Calculated properties

At the r2SCAN meta-GGA level, MoPa₂ in #139 shows a formation enthalpy of -0.01 eV/atom.
At the HSE06 hybrid DFT level, Zn6VO4(PO4)3 in P1 shows a calculated electronic band gap of 5.35 eV.
At the r²SCAN+D4 level, AuAgCl₄(100) in #15 shows a surface energy per unit area of 0.10 J m⁻².
According to HSE06 with spin-orbit coupling, GaSiO₃ in #96 has an E_g,dir − E_g (HSE06+SOC) of 0.45 eV and a HSE06 energy gap without minus with spin-orbit interaction of 0.00 eV.
At the HSE06+D3 level, MgCaP₂Se₆ in #146 shows a net magnetic moment μ of 0.00 μ_B/atom.
According to r2SCAN meta-GGA, NbZr₄C₄ in #87 has a calculated electronic band gap of 0.00 eV.
At the r²SCAN+rVV10 level, ordered Ba₀.₅Ca₀.₅Sb₂(010) in #6 shows a work function Φ of 4.07 eV.
At the HSE06 hybrid DFT level, SnTi₂PbO₆ in #38 shows a calculated smallest direct gap of 2.48 eV.
At the r2SCAN meta-GGA level, In₂CdAg₂S₅(110) in #122 shows a surface energy per unit area of 0.45 J m⁻².
At the r²SCANh level, Mo₈NiCa₇O₃₂ in #1 (remark: the magnetic order is undecided) shows a net magnetic moment μ of 0.04 μ_B/atom.
According to r²SCAN+rVV10, SmNa₃Cl₆ in #146 has a volume of 25.9 Å3/atom.
At the r2SCAN meta-GGA level, MnHf₂₄Si₁₅(110) in #44 shows a surface energy per unit area of 2.20 J m⁻².
According to r2SCAN meta-GGA, V₃Ta₂Si₃(102) in #108 has a surface energy per unit area of 2.69 J m⁻².
According to r²SCAN+U, V₃MgO₈ in #14 has a volume of 12.4 Å3/atom.
According to r2SCAN meta-GGA, AlPt₂Ca₂ in #43 has a volume of 21.6 Å3/atom.
According to r2SCAN meta-GGA, TiTa8W2 in C2/m (remark: 49% if the elements aren't told apart) has a largest {hkl} Wulff area fraction of 19 %.